[r2SCAN] ScRhPdSb (F-43m): shear modulus = 19 GPa, Young's modulus = 56 GPa
[r2SCAN] Rb2ZrF6 (rubidium hexafluorozirconate) (P-3m1): shear modulus = 15 GPa, Young's modulus = 37 GPa
[r2SCAN] ScCuGe (F-43m), no spin: shear modulus = 65 GPa, Young's modulus = 162 GPa
[r2SCAN] GaNbO4 (gallium orthoniobate) (P21212): shear modulus = 57 GPa, Young's modulus = 155 GPa
[r2SCAN] LiBO2 (lithium metaborate) (I-42d): shear modulus = 120.7 GPa, Young's modulus = 294 GPa
[r2SCAN+rVV10] RaBaPb (Pnma): shear modulus = 11.7 GPa, Young's modulus = 29.6 GPa
[PBE] TbPd5In4 (R-3m): shear modulus = 26.8 GPa, Young's modulus = 74 GPa
[PBE] monoclinic argentic oxide: shear modulus = 15 GPa, Young's modulus = 42 GPa